Q: What does PBEsol give for Ba2TiMnSe6 in P-3m1 (remark: not the ground state; without LO-TO splitting)?
A: The maximum zone-center phonon frequency (no LO-TO splitting) is 289 cm⁻¹.

Task: estimate the r2SCAN result for Ga5AlSb4As2 in P3m1 (remark: without LO-TO splitting).
Answer: maximum zone-center phonon frequency (no LO-TO splitting) 344 cm⁻¹

Q: What does MACE-MPA-0 (machine-learned potential) give for GaIrV in P-62m (remark: without LO-TO splitting)?
A: The maximum zone-center phonon frequency (no LO-TO splitting) is 231 cm⁻¹.

Q: What does PBEsol give for Ge4SnTe5 in Immm (remark: without LO-TO splitting)?
A: The maximum zone-center phonon frequency (no LO-TO splitting) is 149 cm⁻¹.

Task: estimate the HSE06 result for Al2GaN4Y in Pmm2 (remark: without LO-TO splitting).
Answer: maximum zone-center phonon frequency (no LO-TO splitting) 731 cm⁻¹

Q: What does PBEsol give for HgSe2Zn in P63mc (remark: without LO-TO splitting)?
A: The maximum zone-center phonon frequency (no LO-TO splitting) is 224 cm⁻¹.

Q: What does LDA give for AuBi2Ni in P-3m1 (remark: doubtful: differences from other cells or methods may come from unequal k-meshes, smearings or other settings; without LO-TO splitting)?
A: The maximum zone-center phonon frequency (no LO-TO splitting) is 189 cm⁻¹.

Q: What does PBEsol give for LiZrIrGe in F-43m (remark: without LO-TO splitting)?
A: The maximum zone-center phonon frequency (no LO-TO splitting) is 397 cm⁻¹.